optB88-vdW predicts that a (001) slab of monoclinic HfO2 (10.3 Å slab) has an ionization potential of 7.34 eV. LDA predicts that CuInW2O8 [C2/c] (remark: doubtful: it includes the strain energy of another functional's geometry) has a heat of formation of -2.14 eV atom⁻¹. MACE-MPA-0 (machine-learned potential) gives a (10-10) slab of WC [P63/mmc] (12.6 Å slab) a surface formation energy of 3.19 J m⁻². Experiment gives WC (P-6m2) a mean surface energy of 2.8 J/m². PET-OMAD-S (machine-learned potential) gives a nanosheet of SiAs a heat of formation of -0.06 eV atom⁻¹. r²SCAN predicts that a (110) slab of CaAu2Cd [Fm-3m] (9.7 Å slab) has a mean nearest-neighbour distance of 2.940 angstrom, a height difference between the highest and lowest nuclei in the film of 7.871 angstrom and a minimum nearest-neighbour distance of 2.906 angstrom. HSE06@PBE predicts that a (110) slab of LiAgF2 [I-42d] (5.5 Å slab) has a calculated band gap Eg of 4.00 eV. GGA-PBEsol gives a thin (11-20)-oriented layer of CoCu (thickness ~7 Å, Ni replacing the outermost Co atoms) a density of states within about 0.2 eV of the Fermi energy of 1.024 states/eV per atom, a spin polarisation in the vicinity of the Fermi level of -70.12 % and a largest atomic spin magnetic moment of 1.673 Bohr magnetons. GGA-PBEsol gives Cd4S2TeSe [I-42m] a longitudinal sound velocity vl (polycrystalline) of 3.708 km/s, a polycrystalline transverse sound velocity of 1.698 km/s and an elastic-constant Debye temperature TD of 188.0 K. LDA gives a (11-20) slab of rhombohedral Bi (9.2 Å slab) (remark: doubtful) a density of states within about 0.2 eV of the Fermi energy of 0.245 states/eV per atom. GGA-PBE gives a (110) slab of TiGeSi [F222] (6.4 Å slab) a surface formation energy of 1.52 J m⁻². GGA-PBEsol gives the Sn_Si defect in ThTc2Si2 [I4/mmm] (+1.6% biaxial strain in the (001) plane (indexed on the ordered cell), 1 in 10) an energy of substitution of 1.69 eV. GGA-PBE predicts that the Bi_Si defect in fluorite-type NiSi2 (12.5% Bi substitution) has a density of states within about 0.4 eV of the Fermi energy of 0.352 states/eV per atom.